First-principles data

non-crystalline Ga-Zn oxide of metal composition Ga:Zn = 1:5, Zn atom (bonded to 5 O at 1.99 to 2.14 Å), pristine structure from quench run 5 / r2SCAN (remark: such values missed their lab check; a learned potential made the glass) / ⁶⁷Zn C_Q 19.0 MHz / quadrupolar asymmetry parameter ηQ 0.21
gaseous C2HF5, name: pentafluoroethane / binary-encounter-Bethe (BEB) theory on G0W0 levels//ωB97X-D3(BJ) (remark: not checked against measurements) / total electron impact ionisation cross-section at 200 eV 8.37 Å² / total electron impact ionisation cross-section at 500 eV 5.61 Å² / total electron impact ionisation cross-section at 1000 eV 3.59 Å²
OH-terminated α-cristobalite SiO2(101) with 4.9 OH nm⁻² as single silanols, reaction O-SiF3* + H2O → O-SiF2(OH)* + HF (co-reactant's ligand exchange; following O-H* + SiF4 → O-SiF3* + HF; the grafted Si is bonded to one O of the surface), calculated in a cell of 1.63 square nanometers / transition-state theory on rev-vdW-DF2//r2SCAN+rVV10 (remark: r2SCAN+rVV10 missed its lab check on barriers; a higher saddle may lie on the way; the products lie above the transition state) / log10 surface reaction rate constant (s⁻¹, from the adsorbed state, 300 °C) 5.8 / log10 surface reaction rate constant (s⁻¹, from the adsorbed state, 400 °C) 6.5
4H-SiC, Os-on-Si substitution, 4H polytype, charge +1, spin 1/2, on the quasi-cubic site of Si, about Cs symmetry, nucleus: Os with 4 C at 1.95 to 1.98 Å, part of the defect and with the most spin / DD-PBE0 on HSE06 geometries (remark: transition-metal guests' couplings missed their lab check; the orbital term is left out, and may be large; the isotropic part lacks core polarization) / Os-189 anisotropic HFCC b (A∥ = a + 2b) -64.5 MHz
HF-induced splitting of Ga(OH)2(H2O)-AsH2 (GaAs model cluster) at its Ga–As bond under aqueous conditions, no added explicit water, 1 mol L⁻¹ etchant, pathway initiated by coordination of the incoming group at the metal / ωB97M-V/SMD//B3LYP-D4 (remark: this method missed its lab check; the change with temperature is unreliable; the metal has fewer neighbors than in many solids, so may react far more easily than its film; the metal may hold too few waters; ωB97M-V's barriers on metals are below measured ones) / Δ‡G at 80 °C (greatest increase from the reactants or any preceding local minimum) 88.7 kJ/mol / log10 k (Eyring, per bond, k in s⁻¹, 80 °C, 1 M etchant) -0.3
Si(100)-2×1 fully covered by H-Si-Si-H dimers, one impact of a neutral 50 eV Ar atom, incident at 55° from the normal, on a line that passes 1.07 Å from H 1.4 Å above the top and 1.85 Å from Si at the top, slab at 0 K, depths below the host's highest atom, negative above it / r2SCAN molecular dynamics (remark: one trajectory, not a mean) / ΔPE at 184.9 fs 25.36 eV / ΔPE at 225.1 fs 22.90 eV / ΔPE at 346.2 fs 20.46 eV
Nb [Im-3m], Ir_Nb at the 1/2⟨111⟩ edge dislocation, dislocation with b = 1/2⟨111⟩ lying along ⟨112⟩ in the (110) slip plane, defect–image distance 8.0 Å along the line / PBEsol (remark: the same calculation in r2SCAN missed its lab check in other metals) / defect–dislocation binding energy, positive for attraction 0.04 eV
the reaction CH3OH* + I* → CH3O* + HI* on Mo(111) / rev-vdW-DF2 (remark: this method missed its lab check; the top lies below the separated reactants or products) / activation energy Ea (reference: reactants adsorbed separately) 1.30 eV
clean (100) surface of TiN, intact adsorbed SiH3(NMe2), surface coverage 0.86 nm⁻² / r2SCAN on r2SCAN+rVV10 geometries / adsorbate-modified work function 2.70 eV
first transition state in the aqueous cleavage of the Zn-O bond of Zn(OH)(H2O)2-OIn(OH)2(H2O) (a cluster model of an oxide of In, Ga, Zn or Sn, such as IGZO or ITO) by H3PO4, 3 further explicit waters, etchant at 1 mol/L, a path on which the metal first binds the new group; at this point: Zn-O forms / B3LYP-D4/C-PCM / imaginary frequency magnitude 75 cm-1
amorphous InGaZnO4 quenched at 3 K/ps, In atom (neighbours O at 2.17, 2.17, 2.20, 2.23 and 2.34 Å; H at 1.93 Å; nearest metal Ga at 3.05 Å; 1.93 Å from the defect) at an O vacancy holding two H (charge +2; as one H on metal and a hydroxyl; the missing O was bonded to 2 In and 2 Zn; nearest metals In at 2.1 Å, In at 2.1 Å, Zn at 2.2 Å, Zn at 2.5 Å and Ga at 3.4 Å) / LAK ΔSCF on r2SCAN geometries (remark: not checked against measurements; a learned potential made the glass; without the cell's charged background, about 0.2 eV higher per unit of positive charge) / In 3d chemical shift in binding energy, referenced to the average of all In sites in the defect-free film 0.60 eV
zinc-blende GaP [F-43m], Cr-on-Ga substitution, charge state -1, 4 unpaired electrons / PBEsol (remark: rough, as its electronic state depends on the k-points; sensitive to a small gap between the defect's levels) / Cr–P stretching force constant for the 3 nearest P neighbors 7.1 eV/Å² / Cr–P stretching force constant for the 4th nearest P atom 6.6 eV/Å²